Calculated properties

GaAl5N3As3 in P3m1; PET-OMat-S (machine-learned potential); ΔE_f -0.5 eV atom⁻¹